zinc-blende ZnSe (F-43m), C on Se's site, charge -2, no free-carrier scattering, 1e20 defects/cm³ by r²SCAN + T-matrix and Boltzmann transport (remark: this method missed its lab check on dopants that give free carriers) → LTC at 300 K with the defect modelled solely by its mass difference ΔM 16.6 W/m·K
4H-silicon carbide, cadmium replacing carbon, 4H polytype, neutral defect on the hexagonal C site with 2 unpaired electrons, orientational average by HSE06 (partly with r²SCAN force constants) + T-matrix and Boltzmann transport (remark: the same calculation in r2SCAN missed its lab check; leaves out scattering by the defect's spin or reorientation; from a small supercell, whose images affect the defect strongly) → κ_ph (T = 300 K, n_def = 1 × 10¹⁷ cm⁻³) 467 W/m·K, lattice thermal conductivity at 300 K for a defect concentration of 1 × 10¹⁸ cm⁻³ 439 W/m·K, κ_lat(300 K) at a defect concentration of 1×10¹⁹ cm⁻³ 313 W/m·K, lattice thermal conductivity κ_L (300 K, 1e20 defects/cm³) 124 W/m·K
B4 zinc oxide, chromium replacing zinc, charge state +2, 2 unpaired electrons, free-carrier scattering neglected, directionally averaged by HSE06 (partly with r²SCAN force constants) + T-matrix and Boltzmann transport (remark: the same calculation in r2SCAN missed its lab check on dopants that give free carriers; the defect's scattering is probably a little low; leaves out scattering by the defect's spin or reorientation) → κ_ph (T = 300 K, n_def = 1 × 10¹⁷ cm⁻³) 54.1 W/m·K, lattice thermal conductivity at 300 K for a defect concentration of 1 × 10¹⁸ cm⁻³ 53.9 W/m·K, κ_lat(300 K) at a defect concentration of 1×10¹⁹ cm⁻³ 52.0 W/m·K, lattice thermal conductivity κ_L (300 K, 1e20 defects/cm³) 40.6 W/m·K, lattice thermal conductivity at 300 K for a defect concentration of 1 × 10²¹ cm⁻³ 19.9 W/m·K
β-gallium oxide (C2/m, #12), cerium replacing gallium, direction-averaged, octahedral Ga position, defect charge +1, carrier scattering of phonons omitted by HSE06 (partly with r²SCAN force constants) + T-matrix and Boltzmann transport (remark: the same calculation in r2SCAN missed its lab check on dopants that give free carriers; the defect's scattering is probably a little low) → κ_ph (T = 300 K, n_def = 1 × 10¹⁷ cm⁻³) 16.2 W/m·K, lattice thermal conductivity at 300 K for a defect concentration of 1 × 10¹⁸ cm⁻³ 16.1 W/m·K, κ_lat(300 K) at a defect concentration of 1×10¹⁹ cm⁻³ 15.3 W/m·K, lattice thermal conductivity κ_L (300 K, 1e20 defects/cm³) 11.9 W/m·K, lattice thermal conductivity at 300 K for a defect concentration of 1 × 10²¹ cm⁻³ 6.23 W/m·K
ZnInGaO4 (R3m), As on Ga's site, ordered model, charge +2, no free-carrier scattering, 1e20 defects/cm³ by r²SCAN + T-matrix and Boltzmann transport (remark: this method missed its lab check on dopants that give free carriers; the defect's scattering is probably a little low; the real, disordered material conducts heat much less well) → κ_ph(300 K) along c 16.3 W/m·K
wurtzite gallium nitride (P63mc, #186), manganese replacing gallium, orientation-averaged, defect charge +2, spin moment 2 μ_B, concentration 1·10²⁰ cm⁻³, neglecting scattering by free electrons and holes by PBEsol (partly with r²SCAN force constants) + T-matrix and Boltzmann transport (remark: the same calculation in r2SCAN missed its lab check on dopants that give free carriers; the defect's scattering is probably a little low; leaves out scattering by the defect's spin or reorientation; the change in the bonds probably reaches beyond the atoms calculated; from a small supercell, whose images affect the defect strongly) → lattice thermal conductivity at 300 K with a boundary scattering length of 20 nm 16.4 W/m·K, lattice thermal conductivity at 300 K with a boundary scattering length of 100 nm 38.1 W/m·K, lattice thermal conductivity at 300 K with a boundary scattering length of 1000 nm 80.5 W/m·K
diamond cubic silicon (Fd-3m, #227), ruthenium at an interstitial site, uncharged, 2 unpaired e⁻ by r²SCAN + T-matrix and Boltzmann transport (remark: this method missed its lab check; leaves out scattering by the defect's spin or reorientation; rough, as it's largely extrapolated to long waves) → lattice thermal conductivity at 300 K for a defect concentration of 1 × 10²¹ cm⁻³ 22.9 W/m·K
β-silicon nitride (P63/m, #176), lead replacing silicon, neutral defects, 1 × 10²⁰ cm⁻³, directionally averaged by r²SCAN + T-matrix and Boltzmann transport (remark: this method missed its lab check; this method makes the pure crystal's conductivity far too high) → LTC at 300 K with the defect modelled solely by its mass difference ΔM 65.0 W/m·K, phonon thermal conductivity at 300 K with defect-induced force-constant changes but no mass difference 98.2 W/m·K
α-alumina, platinum replacing aluminum, charge state -3, off-center Pt, free-carrier scattering neglected, defect concentration 1×10²⁰ cm⁻³, directionally averaged by r²SCAN + T-matrix and Boltzmann transport (remark: this method missed its lab check on dopants that give free carriers; may not be converged in the phonon mesh) → LTC at 300 K with the defect modelled solely by its mass difference ΔM 27.7 W/m·K
wurtzite aluminum nitride, ruthenium replacing aluminum, charge state -2, 3 unpaired electrons, free-carrier scattering neglected, defect concentration 1 × 10²⁰ cm⁻³ by r²SCAN + T-matrix and Boltzmann transport (remark: this method missed its lab check on dopants that give free carriers; the defect's scattering is probably a little low; leaves out scattering by the defect's spin or reorientation) → lattice thermal conductivity perpendicular to the c axis at 300 K 106 W/m·K, κ_ph(300 K) along c 107 W/m·K
monoclinic hafnium oxide (P21/c, #14), arsenic at an interstitial site, defects of charge +3 at 1 x 10^20 /cm^3, no scattering by free electrons or holes, axis convention c > b > a by r²SCAN + T-matrix and Boltzmann transport (remark: this method missed its lab check on dopants that give free carriers; the defect's scattering is probably a little low; the host's anharmonic force constants fit less well than usual) → lattice thermal conductivity κ_lat in the [100] direction at 300 K 9.78 W/m·K, lattice thermal conductivity along the b axis at 300 K 10.5 W/m·K, lattice thermal conductivity κ_L along c* at 300 K 8.39 W/m·K
wurtzite beryllium oxide, arsenic at an interstitial site, q = +3, without phonon-carrier scattering, orientational average by r²SCAN + T-matrix and Boltzmann transport (remark: this method missed its lab check on dopants that give free carriers; the defect's scattering is probably a little low) → κ_ph (T = 300 K, n_def = 1 × 10¹⁷ cm⁻³) 352 W/m·K, lattice thermal conductivity at 300 K for a defect concentration of 1 × 10¹⁸ cm⁻³ 339 W/m·K, κ_lat(300 K) at a defect concentration of 1×10¹⁹ cm⁻³ 253 W/m·K, lattice thermal conductivity κ_L (300 K, 1e20 defects/cm³) 90.8 W/m·K, lattice thermal conductivity at 300 K for a defect concentration of 1 × 10²¹ cm⁻³ 23.2 W/m·K
BN (F-43m), interstitial Mo, neutral by PBEsol (partly with r²SCAN force constants) + T-matrix and Boltzmann transport (remark: the same calculation in r2SCAN missed its lab check; from a small supercell, whose images affect the defect strongly) → κ_ph (T = 300 K, n_def = 1 × 10¹⁷ cm⁻³) 858 W/m·K, lattice thermal conductivity at 300 K for a defect concentration of 1 × 10¹⁸ cm⁻³ 785 W/m·K, κ_lat(300 K) at a defect concentration of 1×10¹⁹ cm⁻³ 502 W/m·K, lattice thermal conductivity κ_L (300 K, 1e20 defects/cm³) 169 W/m·K
diamond-cubic germanium (Fd-3m, #227), niobium substitutional, q = +1, off-site relaxation to a geometry resembling Nb_i + neighboring vacancy, w/o free-carrier scattering by r²SCAN + T-matrix and Boltzmann transport (remark: this method missed its lab check on dopants that give free carriers; rough, as its electronic state depends on the k-points) → κ_ph (T = 300 K, n_def = 1 × 10¹⁷ cm⁻³) 60.3 W/m·K, lattice thermal conductivity at 300 K for a defect concentration of 1 × 10¹⁸ cm⁻³ 59.1 W/m·K, κ_lat(300 K) at a defect concentration of 1×10¹⁹ cm⁻³ 51.0 W/m·K, lattice thermal conductivity κ_L (300 K, 1e20 defects/cm³) 29.2 W/m·K
cubic diamond (carbon), zinc substitutional, neutral defect with 2 unpaired electrons, concentration 1 × 10²⁰ cm⁻³ by PBEsol (partly with r²SCAN force constants) + T-matrix and Boltzmann transport (remark: the same calculation in r2SCAN missed its lab check; leaves out scattering by the defect's spin or reorientation; rough, as its spin state depends on the k-points) → lattice thermal conductivity at 300 K with a boundary scattering length of 20 nm 60.0 W/m·K, lattice thermal conductivity at 300 K with a boundary scattering length of 100 nm 144 W/m·K, lattice thermal conductivity at 300 K with a boundary scattering length of 1000 nm 227 W/m·K
cubic zinc telluride (F-43m, #216), antimony replacing zinc, 1×10²⁰ cm⁻³ of defects in the +1 charge state, neglecting phonon-carrier scattering by HSE06 (partly with r²SCAN force constants) + T-matrix and Boltzmann transport (remark: the same calculation in r2SCAN missed its lab check on dopants that give free carriers; the defect's scattering is probably a little low; from a small supercell, whose images affect the defect strongly) → phonon thermal conductivity at 300 K with defect-induced force-constant changes but no mass difference 7.19 W/m·K
cubic indium arsenide (F-43m, #216), molybdenum replacing indium, charge state +1, 2 unpaired electrons, free-carrier scattering neglected, defect concentration 1 × 10²⁰ cm⁻³ by PBEsol (partly with r²SCAN force constants) + T-matrix and Boltzmann transport (remark: the same calculation in r2SCAN missed its lab check on dopants that give free carriers; leaves out scattering by the defect's spin or reorientation; the host's gap nearly or wholly closes in this functional) → LTC at 300 K with the defect modelled solely by its mass difference ΔM 20.3 W/m·K
zinc-blende GaAs (F-43m), interstitial Ta, charge +2, 3 unpaired electrons, no free-carrier scattering by r²SCAN + T-matrix and Boltzmann transport (remark: this method missed its lab check on dopants that give free carriers; the defect's scattering is probably a little low; leaves out scattering by the defect's spin or reorientation) → κ_ph (T = 300 K, n_def = 1 × 10¹⁷ cm⁻³) 42.5 W/m·K, lattice thermal conductivity at 300 K for a defect concentration of 1 × 10¹⁸ cm⁻³ 41.9 W/m·K, κ_lat(300 K) at a defect concentration of 1×10¹⁹ cm⁻³ 37.1 W/m·K, lattice thermal conductivity κ_L (300 K, 1e20 defects/cm³) 21.0 W/m·K, lattice thermal conductivity at 300 K for a defect concentration of 1 × 10²¹ cm⁻³ 7.60 W/m·K
wurtzite InN (P63mc), Si on In's site, charge +1, no free-carrier scattering, 1e20 defects/cm³ by PBEsol (partly with r²SCAN force constants) + T-matrix and Boltzmann transport (remark: the same calculation in r2SCAN missed its lab check on dopants that give free carriers; the defect's scattering is probably a little low; the host's gap nearly or wholly closes in this functional) → lattice thermal conductivity perpendicular to the c axis at 300 K 57.0 W/m·K, κ_ph(300 K) along c 61.0 W/m·K
cubic boron arsenide, titanium replacing boron, q = -1, spin moment 2 μB, Ti relaxed off-site into an interstitial-vacancy-like configuration, defect density 1e20 cm⁻³, without phonon-carrier scattering by r²SCAN + T-matrix and Boltzmann transport (remark: this method missed its lab check on dopants that give free carriers; leaves out scattering by the defect's spin or reorientation) → LTC at 300 K with the defect modelled solely by its mass difference ΔM 404 W/m·K, phonon thermal conductivity at 300 K with defect-induced force-constant changes but no mass difference 94.0 W/m·K
rutile tin dioxide, chlorine replacing oxygen, defect charge +1, conc. 1E20 cm-3, w/o free-carrier scattering, directional avg. by HSE06 (partly with r²SCAN force constants) + T-matrix and Boltzmann transport (remark: the same calculation in r2SCAN missed its lab check on dopants that give free carriers; the defect's scattering is probably a little low; rough, as an atom is too loosely held to be harmonic) → phonon thermal conductivity at 300 K with defect-induced force-constant changes but no mass difference 37.4 W/m·K
monoclinic zirconia, germanium replacing zirconium, zero charge, [defect] = 1×10²⁰ /cm³, axes chosen with a shortest and c longest by HSE06 (partly with r²SCAN force constants) + T-matrix and Boltzmann transport (remark: the same calculation in r2SCAN missed its lab check; the host's anharmonic force constants fit less well than usual) → lattice thermal conductivity κ_lat in the [100] direction at 300 K 9.44 W/m·K, lattice thermal conductivity along the b axis at 300 K 9.92 W/m·K, lattice thermal conductivity κ_L along c* at 300 K 8.24 W/m·K
zinc blende aluminum phosphide, magnesium at an interstitial site, defects of charge +2, ignoring scattering from mobile carriers by HSE06 (partly with r²SCAN force constants) + T-matrix and Boltzmann transport (remark: the same calculation in r2SCAN missed its lab check on dopants that give free carriers; the defect's scattering is probably a little low) → κ_ph (T = 300 K, n_def = 1 × 10¹⁷ cm⁻³) 105 W/m·K, lattice thermal conductivity at 300 K for a defect concentration of 1 × 10¹⁸ cm⁻³ 104 W/m·K, κ_lat(300 K) at a defect concentration of 1×10¹⁹ cm⁻³ 95.6 W/m·K, lattice thermal conductivity κ_L (300 K, 1e20 defects/cm³) 63.3 W/m·K, lattice thermal conductivity at 300 K for a defect concentration of 1 × 10²¹ cm⁻³ 28.6 W/m·K
bixbyite In2O3 (Ia-3), interstitial Ni, charge +2, 2 unpaired electrons, no free-carrier scattering by PBEsol (partly with r²SCAN force constants) + T-matrix and Boltzmann transport (remark: the same calculation in r2SCAN missed its lab check on dopants that give free carriers; the defect's scattering is probably a little low; leaves out scattering by the defect's spin or reorientation) → κ_ph (T = 300 K, n_def = 1 × 10¹⁷ cm⁻³) 12.8 W/m·K, lattice thermal conductivity at 300 K for a defect concentration of 1 × 10¹⁸ cm⁻³ 12.8 W/m·K, κ_lat(300 K) at a defect concentration of 1×10¹⁹ cm⁻³ 12.5 W/m·K, lattice thermal conductivity κ_L (300 K, 1e20 defects/cm³) 10.5 W/m·K, lattice thermal conductivity at 300 K for a defect concentration of 1 × 10²¹ cm⁻³ 6.29 W/m·K